Computed values

Crystal, Symmetry, System, Functional, Remark, Result, measured
willemite-II Si₃N₄, -, -, PBE0+D4, -, calculated largest energy gap near the Fermi level 6.278 eV; calculated ε(lowest unoccupied) − ε(highest occupied) 6.278 eV, Si3N4 (amorphous): band gap 5.0 eV (approximate value)
AuLi₂P (0001) surface, "P6₃/mmc, No. 194", 7.8 Å film, r2SCAN+SOC, -, surface energy γ 0.44 J/m², -
Ti2SeS, P-6m2, -, PW91, doubtful: it includes the strain energy of another functional's geometry, ΔHf -1.27 eV/atom, -
GaIn₃Se₃S, "P3m1, No. 156", "Ga-site Ge, 1 in 4", LDA, doubtful: it includes the strain energy of another functional's geometry, substitution energy 1.33 eV, -